| Crystal | Theory | Remark | Result |
|---|---|---|---|
| H2O* → OH* + H* on the Al-terminated D0₂₃ ZrAl3(110) surface | harmonic transition-state theory on rev-vdW-DF2 | this method missed its lab check on barriers | base-10 logarithm of the forward reaction rate constant in s⁻¹ at 200 °C 9.7; base-10 logarithm of the forward reaction rate constant in s⁻¹ at 300 °C 10.1; base-10 logarithm of the forward reaction rate constant in s⁻¹ at 400 °C 10.5; log10 of the reverse reaction rate per site in s⁻¹ at unit coverages and 300 °C -1.8; base-10 logarithm of the reactive sticking coefficient at 300 °C -0.5 |
| CCCHCHCC(a) → CHCHCC(a) + C2(a), Ti5Si3(0001), Si/Ti termination | harmonic transition-state theory on optB88-vdW//rev-vdW-DF2 | the same calculation in rev-vdW-DF2 missed its lab check on barriers; the program warned about an electronic state | base-10 logarithm of the forward reaction rate constant in s⁻¹ at 200 °C 1.5; base-10 logarithm of the forward reaction rate constant in s⁻¹ at 300 °C 3.5; base-10 logarithm of the forward reaction rate constant in s⁻¹ at 400 °C 5.0 |